Simulation summary

| Compound | Space group | System | Method | Proportion of heat-carrying phonon scattering due to four-phonon interactions in an r2SCAN BTE calculation at 300 K [%] | Phonon mean free path at 50% cumulative lattice thermal conductivity at 300 K (BTE, r2SCAN) [nm] |
|---|---|---|---|---|---|
| KTlAl2O4 | Pbca, no. 61 | temperature: 300 | DFT (r2SCAN) | 19.5 | 1.1 |
| Ca2TaNbO4F2 | Pma2 | temperature: 300 | DFT (r2SCAN) | 7.5 | 31.3 |
| LiBe2AlGe4S8Cl8 | Cc, no. 9 | temperature: 300 | DFT (r2SCAN) | 16.0 | 16.9 |
| CuB6Se2 | C2/c, no. 15 | temperature: 300 | DFT (r2SCAN) | 6.8 | 8.3 |